Simulation summary

When the Th-Ni-Al compound ThNiAl in P-62m is calculated with r2SCAN, the G is 49 GPa and the Young's modulus is 128 GPa.
When Rb2SeBr2F4 in I4/mmm is calculated with r2SCAN+rVV10, the G is 3 GPa and the Young's modulus is 10 GPa.
We ran r2SCAN on the Y-In compound Y3In in Pm-3m and found that its G is 31 GPa and its Young's modulus is 76 GPa.
We ran r2SCAN on MgAlO(PO4) in C2/c and found that its G is 108 GPa and its Young's modulus is 265 GPa.
We ran r2SCAN on LiEu2CuSb2 (lithium europium copper antimonide) in Pmma and found that its G is 35.1 GPa and its Young's modulus is 83 GPa.
We ran r2SCAN+rVV10 on CsVO3 in Pbcm and found that its G is 16 GPa and its Young's modulus is 40 GPa.
When Rb2AlF5 in P4/mmm is calculated with r2SCAN+rVV10, the G is 20 GPa and the Young's modulus is 49 GPa.
When RbBS3 in P2_1/c is calculated with r2SCAN, the G is 11 GPa and the Young's modulus is 27 GPa.